Computed values

Calculations on a free-standing (011) film of 8 cation layers cut from polar orthorhombic (Pca21) Hf0.5Zr0.5O2 (polar axis c, Hf and Zr in alternate planes, 1×2 cell, with 1 × (OH⁻ added on the positive face and H⁺ added on the negative face) per 75 Å² cell) with r2SCAN+rVV10 (remark: not checked against measurements; sensitive to the arrangement of H) yield a vacuum level at the polarization's positive face minus that at its negative face of -0.64 eV.
With LDA on r2SCAN+rVV10 geometries, we obtain for a free-standing ZrO2 slab (parent phase: polar orthorhombic Pca21, orientation: (001), cation layers: 6) (P along [001], double-sided H2O adsorption (2 per face) with 1 H⁺ removed at P+ and re-adsorbed at P−, all per 27 Å² cell) (remark: not checked against measurements; sensitive to the arrangement of H) a vacuum level at the polarization's positive face minus that at its negative face of 0.46 eV.
With PBEsol on r2SCAN+rVV10 geometries, we obtain for a free-standing HfO2 slab (parent phase: polar orthorhombic Pca21, orientation: (001), cation layers: 6) (polar c axis, 1 O replaced by N on the positive surface and as many H⁺ adsorbed on the negative surface per 26 Å² cell) (remark: not checked against measurements; sensitive to the arrangement of H) a vacuum level at the polarization's positive face minus that at its negative face of 0.53 eV.